First-principles data

When a free-standing (001) film of 6 cation layers cut from monoclinic (P21/c) Hf0.5Zr0.5O2 (Hf and Zr in alternate planes, 2×1 cell, bare) is calculated with one-shot HSE06 on r2SCAN+rVV10 orbitals and geometries (remark: not checked against measurements; the k-mesh can miss a band edge), the depth of the valence band maximum below the higher of the two surface vacuum levels is 8.58 eV, the IE (lower-E_vac face) is 8.10 eV, the χ (face with higher E_vac) is 3.27 eV, the electron affinity relative to the lower of the film's two vacuum levels is 2.80 eV and the theoretical energy band gap (counting any surface states) is 5.30 eV.
We ran HSE06 on r2SCAN+rVV10 geometries on a substrate-free HfO₂ film 8 cation layers thick, cut parallel to the (001) plane of the monoclinic P21/c crystal (in-plane lattice relaxed, with areas as cut, bare) (remark: this method missed its lab check; the k-mesh can miss a band edge) and found that its ionization energy from the bulk VBM averaged over both surfaces is 8.66 eV.
When a polar o-phase (Pca21) ZrO₂ (010) film with 6 layers of metal ions and vacuum on both sides (polar axis c, with 2 × (O replaced by 2 F) on each face per 27 Å² cell) is calculated with HSE06 on r2SCAN+rVV10 geometries (remark: not checked against measurements; it may have no barrier to the lower form; only metastable; the k-mesh can miss a band edge), the depth of the valence band maximum below the higher of the two surface vacuum levels is 10.55 eV, the IE (lower-E_vac face) is 8.59 eV, the χ (face with higher E_vac) is 5.11 eV, the electron affinity relative to the lower of the film's two vacuum levels is 3.15 eV and the theoretical energy band gap (counting any surface states) is 5.44 eV.